| compound | space group | system | method | result |
|---|---|---|---|---|
| AlRhRu2 | P4/mmm | - | optPBE-vdW | incompressibility 228 GPa |
| NbTaAs2 | Imm2 | (001) biaxial strain, ε = -2.4% | PET-OMat-S (machine-learned potential) | ΔE vs. the undeformed cell 20.37 meV/atom; average in-plane stress (tensile positive) -7.736 GPa |
| AlGa3TeSe3 | P3m1 | at 1 GPa | DFT (r2SCAN) | calculated min. direct gap 0.996 eV |
| LuLi3As2 | P-3m1 | - | hybrid DFT (HSE06) | conduction-band effective mass 0.32 m0 |